First-principles data

- Zn$_4$AgAu$_2$ (space group R$\bar{3}$m): PET-MAD-S 1.6 (machine-learned potential) elastic stiffness constant C$_{44}$ 14.28 GPa, Poisson's ratio (Hill) 0.399, polycrystalline longitudinal sound velocity 3.247 km/s, polycrystalline shear wave velocity 1.334 km/s, Debye temperature from elastic constants 175.7 K
- Ta3Mo4 (space group R-3m): PET-OMAD-S (machine-learned potential) elastic stiffness constant C$_{44}$ 100.5 GPa, Poisson's ratio (Hill) 0.339, polycrystalline longitudinal sound velocity 4.979 km/s, polycrystalline shear wave velocity 2.455 km/s, Debye temperature from elastic constants 324.3 K
- Al$_2$MoTi$_5$C$_4$ (space group P$\bar{3}$m1): MACE-MPA-0 (machine-learned potential) elastic stiffness constant C$_{44}$ 96.54 GPa, Poisson's ratio (Hill) 0.218, polycrystalline longitudinal sound velocity 7.743 km/s, polycrystalline shear wave velocity 4.648 km/s, Debye temperature from elastic constants 656.1 K
- Li$_2$BaTe$_2$ (space group I4/mmm): PET-OMat-S+D3(BJ) (machine-learned potential) elastic stiffness constant C$_{44}$ 15.97 GPa, Poisson's ratio (Hill) 0.270, polycrystalline longitudinal sound velocity 3.398 km/s, polycrystalline shear wave velocity 1.907 km/s, Debye temperature from elastic constants 209.9 K
- AuYSe$_2$ (space group R$\bar{3}$m): MACE-MPA-0 (machine-learned potential) elastic stiffness constant C$_{44}$ 3.57 GPa, Poisson's ratio (Hill) 0.401
- TeO3 (space group R-3c), at 6 GPa: PET-OMAD-S (machine-learned potential) elastic stiffness constant C$_{44}$ 147.8 GPa, Poisson's ratio (Hill) 0.207, polycrystalline longitudinal sound velocity 6.202 km/s, polycrystalline shear wave velocity 3.769 km/s, Debye temperature from elastic constants 549.0 K
- Sn$_2$AgSb (space group R$\bar{3}$m): PET-OMat-S (machine-learned potential) elastic stiffness constant C$_{44}$ 30.25 GPa, Poisson's ratio (Hill) 0.330, polycrystalline longitudinal sound velocity 3.027 km/s, polycrystalline shear wave velocity 1.526 km/s, Debye temperature from elastic constants 169.9 K
- SrO (strontium monoxide) (space group P6$_3$/mmc): PET-OMAD-S (machine-learned potential) elastic stiffness constant C$_{44}$ 42.68 GPa, Poisson's ratio (Hill) 0.350 [experiment: SrO (Fm-3m): Poisson's ratio = 0.212 (300 K, Hill average of single-crystal elastic constants)]
- Ag$_2$CuCoBa$_4$N$_2$ (space group I4/mmm): SevenNet-l3i5 (machine-learned potential) elastic stiffness constant C$_{44}$ 14.18 GPa, Poisson's ratio (Hill) 0.290, polycrystalline longitudinal sound velocity 3.377 km/s, polycrystalline shear wave velocity 1.836 km/s, Debye temperature from elastic constants 206.0 K
- RuCuAl (space group P4/nmm): SevenNet-0 (machine-learned potential) elastic stiffness constant C$_{44}$ 66.19 GPa, Poisson's ratio (Hill) 0.375, polycrystalline longitudinal sound velocity 5.551 km/s, polycrystalline shear wave velocity 2.486 km/s, Debye temperature from elastic constants 353.4 K
- Sn$_2$CuNiCo (space group P3m1): PET-OMat-S (machine-learned potential) elastic stiffness constant C$_{44}$ 45.73 GPa, Poisson's ratio (Hill) 0.323, polycrystalline longitudinal sound velocity 4.637 km/s, polycrystalline shear wave velocity 2.369 km/s, Debye temperature from elastic constants 313.3 K
- V2Nb4C3 (space group P-3m1): PET-OMAD-S (machine-learned potential) (remark: doubtful: the cell is unstable against strain in DFT) elastic stiffness constant C$_{44}$ 31.43 GPa, Poisson's ratio (Hill) 0.377, polycrystalline longitudinal sound velocity 6.019 km/s, polycrystalline shear wave velocity 2.674 km/s, Debye temperature from elastic constants 384.4 K
- GaZnNiSr (space group R3m): MACE-MPA-0 (machine-learned potential) elastic stiffness constant C$_{44}$ 9.84 GPa, Poisson's ratio (Hill) 0.314, polycrystalline longitudinal sound velocity 3.710 km/s, polycrystalline shear wave velocity 1.931 km/s, Debye temperature from elastic constants 229.1 K
- LiNaSe (space group P4/nmm): PET-OMat-S+D3(BJ) (machine-learned potential) elastic stiffness constant C$_{44}$ 22.44 GPa, Poisson's ratio (Hill) 0.214, polycrystalline longitudinal sound velocity 4.568 km/s, polycrystalline shear wave velocity 2.755 km/s, Debye temperature from elastic constants 340.5 K
- Hg$_5$Mg$_2$Se$_2$Te$_5$ (space group R3m): SevenNet-0 (machine-learned potential) elastic stiffness constant C$_{44}$ 8.77 GPa, Poisson's ratio (Hill) 0.377, polycrystalline longitudinal sound velocity 2.774 km/s, polycrystalline shear wave velocity 1.234 km/s, Debye temperature from elastic constants 127.9 K
- ordered GaP$_{0.25}$As$_{0.5}$Sb$_{0.25}$ (space group P$\bar{4}$2m): GFN1-xTB (tight binding) elastic stiffness constant C$_{44}$ 34.63 GPa, Poisson's ratio (Hill) 0.297, theoretical Vickers hardness (H$_v$, empirical model) 4.217 GPa, polycrystalline longitudinal sound velocity 4.463 km/s, polycrystalline shear wave velocity 2.396 km/s, Debye temperature from elastic constants 273.1 K
- ordered Hg$_2$Se$_{0.5}$S$_{0.5}$Po (space group I$\bar{4}$): PET-MAD-S 1.6+D3(BJ) (machine-learned potential) elastic stiffness constant C$_{44}$ 14.38 GPa, Poisson's ratio (Hill) 0.405, polycrystalline longitudinal sound velocity 2.568 km/s, polycrystalline shear wave velocity 1.026 km/s, Debye temperature from elastic constants 108.8 K
- ordered Hg$_{0.125}$Zn$_{0.875}$Se (space group P3m1): PET-MAD-S 1.6 (machine-learned potential) elastic stiffness constant C$_{44}$ 23.16 GPa, Poisson's ratio (Hill) 0.302, polycrystalline longitudinal sound velocity 4.055 km/s, polycrystalline shear wave velocity 2.160 km/s, Debye temperature from elastic constants 250.7 K
- Cu$_3$Ta (space group P$\bar{6}$m2): MACE-MPA-0 (machine-learned potential) elastic stiffness constant C$_{44}$ 32.38 GPa, Poisson's ratio (Hill) 0.418, polycrystalline longitudinal sound velocity 3.582 km/s, polycrystalline shear wave velocity 1.341 km/s, Debye temperature from elastic constants 188.7 K
- Au$_2$Ca$_5$O$_8$ (space group I4/mmm): DFT (PBEsol) elastic stiffness constant C$_{44}$ 14.18 GPa
- TiPtIn (space group P63/mmc): PET-OMat-S (machine-learned potential) elastic stiffness constant C$_{44}$ 23.40 GPa, Poisson's ratio (Hill) 0.374
- Al4NAs2P (space group R3m): PET-OMat-S (machine-learned potential) elastic stiffness constant C$_{44}$ 34.71 GPa, Poisson's ratio (Hill) 0.328, theoretical Vickers hardness (H$_v$, empirical model) 4.781 GPa, polycrystalline longitudinal sound velocity 6.179 km/s, polycrystalline shear wave velocity 3.123 km/s, Debye temperature from elastic constants 388.2 K
- WNbTa$_2$Se$_6$ (space group R3): PET-OMAD-S (machine-learned potential) (remark: doubtful: the cell is unstable against strain in DFT) elastic stiffness constant C$_{44}$ 109.3 GPa, Poisson's ratio (Hill) 0.285, polycrystalline longitudinal sound velocity 4.636 km/s, polycrystalline shear wave velocity 2.544 km/s, Debye temperature from elastic constants 313.4 K
- Rb2TiCl4Br2 (space group I4/mmm): PET-OMat-S+D3(BJ) (machine-learned potential) elastic stiffness constant C$_{44}$ 9.93 GPa, Poisson's ratio (Hill) 0.289, polycrystalline longitudinal sound velocity 2.718 km/s, polycrystalline shear wave velocity 1.481 km/s, Debye temperature from elastic constants 160.2 K